First-principles data

| Crystal | Case | Theory | Remark | Shift of the onset of the O K-edge absorption (relative to the same atom without the defect) [eV] | Shift of the centroid of the O K-edge absorption (relative to the same atom without the defect) [eV] |
|---|---|---|---|---|---|
| a-InGaZnO4 model prepared by cooling at 270 K/ps | O atom (neighbours Ga at 1.96 Å (which has 4 O), Zn at 2.04 Å (4 O), Zn at 2.05 Å (4 O), In at 2.12 Å (5 O); 2.32 Å from the defect) at an O vacancy (charge +2; the missing O was bonded to 2 In and 1 Zn; nearest metals Zn at 2.0 Å, In at 2.5 Å, In at 2.6 Å, Zn at 2.8 Å and Zn at 3.0 Å) | r2SCAN with half a core hole | such values missed their lab check; a learned potential made the glass; includes a lasting rearrangement of the glass | -0.09 | -0.39 |